DFT results

optB86b-vdW run on In2RhPt (space group #123) (remark: doubtful) finished: mean Fermi speed = 6.098 10⁵ m/s
DFT (PBEsol) run on AgPdLu2 (space group #123), at the lattice parameters of Y2PdAg (remark: doubtful) finished: mean Fermi speed = 5.484 10⁵ m/s